Computed values

## LaPdSn (space group F-43m, #216)
r2SCAN+rVV10 results
computed bandgap energy: 0.00 eV

## B4 MgO, +2.4% [0001] uniaxial strain, lateral dimensions fixed
GW (G0W0@PBE) results
computed bandgap energy: 5.60 eV
measured: unstrained MgO (magnesia, Fm-3m): band gap 7.8 eV

## IrHf2NbO8 (space group Cmm2), -1.2% uniaxial strain along [100]
MS2 results
computed bandgap energy: 0.61 eV

## 4H-SiC, (10-10)-plane biaxial strain: -1.5%
GW (G0W0@PBEsol) results
computed bandgap energy: 3.01 eV
measured: unstrained SiC (4H, P63mc): band gap 3.3 eV (approximate)

## Zn6S5Se (space group P3m1)
DFT (PBE) results
computed bandgap energy: 1.69 eV

## alpha-BiF3
WC results
computed bandgap energy: 3.95 eV

## RuCo2Cu (space group Cm, #8)
DFT (PBE) results
computed bandgap energy: 0.00 eV

## W3MoSSe7 (space group P3m1)
PBE0@PBE results
computed bandgap energy: 1.94 eV